Simulation summary

CaLaGa3O7 in Cmm2 | DFT-r2SCAN | average electronic dielectric constant 3.46
AlSiTe3 in P-31m | r²SCAN+rVV10 | E_hull 0.0 meV atom⁻¹ | cohesion energy 3.54 eV atom⁻¹ | calculated density 4.99 g/cm3 | DFT+SOC formation energy -0.318 eV atom⁻¹
NiWO4 in C2/m, at 600 K | r²SCAN+U | median mean free path of heat carriers 30 nm | median heat-carrier speed 2.6 km/s | τ_median of heat-conducting phonons 7.1 ps
CuCr4GeS8 in F-43m, T = 300 K | DFT-r2SCAN | cutoff frequency for 50% of the phonon heat transport 59 cm⁻¹ | cutoff frequency for 90% of the phonon heat transport 155 cm⁻¹
olivine-type Mn2SiS4, T = 300 K | DFT-r2SCAN | a-axis lattice thermal conductivity 1.7 W m-1 K-1 | phonon thermal conductivity along b 2.4 W m-1 K-1 | lattice thermal conductivity κ_l in the c direction 3.4 W m-1 K-1
Zr2NiAs2 in P63/mmc | DFT-r2SCAN | frequency-pressure slope of the highest phonon mode 3.3 cm-1/GPa | −∂ln ν/∂ln V for the topmost phonon mode 1.45 | minimum Grüneisen coefficient of vibrational modes with wavenumbers of at least 50 cm-1 1.1 | volumetric elastic modulus 144 GPa
Mg2ZnS3 in Cc, holes | r²SCAN + SOC | thermopower at 300 K for a doping level of 1e+18 cm⁻³ 652 uV/K | thermopower at 300 K for a doping level of 1e+19 cm⁻³ 454 uV/K | thermopower at 300 K for a doping level of 1e+20 cm⁻³ 265 uV/K | thermopower at 300 K for a doping level of 1e+21 cm⁻³ 109 uV/K
Ag2HgSnTe2S2 in C2 | r²SCAN + SOC (remark: The undoped crystal's own electrons and holes change the coefficient by 10 μV/K or more up to 10¹⁸ per cm³ at 300 K, up to 10¹⁹ at 600 K and up to 10²⁰ at 900 K, and the second set's often at heavier doping and lower temperature too. Those values, of which some even have their sign reversed, hang on the gap, and on giving electrons and holes the same relaxation time. r2SCAN usually makes a gap too narrow. HSE06 gives these bands a gap of 0.58 eV) | n_i at 300 K 9.8e+16 per cm³ | n_i at 600 K 1.9e+18 per cm³ | n_i at 900 K 7.8e+18 per cm³
AgCd2InS4 in I-42m | DFT-r2SCAN | fixed-lattice el-ph contribution to dE_g/dT at 300 K -0.23 meV/K | electron-phonon zero-point renormalization of the band gap (fixed lattice) -74 meV | phonon-induced band gap shift at 300 K (fixed lattice, including zero-point motion) -114 meV
Gd3NiAlS7 in P63, T = 300 K | DFT-r2SCAN | a-axis lattice thermal conductivity 1.5 W m-1 K-1 | phonon thermal conductivity along b 1.5 W m-1 K-1 | lattice thermal conductivity κ_l in the c direction 2.6 W m-1 K-1
BaZnTi2O6 in C2/c | DFT-r2SCAN (remark: without LO-TO splitting) | top zone-centre optical mode 861 cm⁻¹
FeVF6 in R-3 | DFT-HSE06 | high-frequency dielectric constant 2.68 | index of refraction 1.64 | optical birefringence 0.024 | normal-incidence reflectance below the band gap 0.058 | electronic contribution to the polarizability 8.57 Å³ per formula unit
Al2WO6 in P-31m, T = 600 K | DFT-r2SCAN | cutoff frequency for 50% of the phonon heat transport 120 cm⁻¹ | cutoff frequency for 90% of the phonon heat transport 425 cm⁻¹
hexagonal TbInO3 in P63cm, T = 600 K | DFT-r2SCAN | phonon frequency below which 50% of the heat is carried for a grain size of 100 nm 69 cm⁻¹ | phonon frequency below which 90% of the heat is carried for a grain size of 100 nm 144 cm⁻¹
Ba4HfAs4 in P42/nmc, at 600 K | r²SCAN+rVV10 | intragrain lattice thermal conductivity along a for a grain size of 100 nm 0.58 W m-1 K-1 | κ_L ∥ b (within one 100 nm grain) 0.58 W m-1 K-1 | κ_L along c in a single 100 nm grain 0.56 W m-1 K-1
BaZr(PO4)2 in P-3m1, electrons | HSE06 + SOC | thermopower at 600 K for a doping level of 1e+18 cm⁻³ -581 uV/K | thermopower at 600 K for a doping level of 1e+19 cm⁻³ -384 uV/K | thermopower at 600 K for a doping level of 1e+20 cm⁻³ -197 uV/K | thermopower at 600 K for a doping level of 1e+21 cm⁻³ -57 uV/K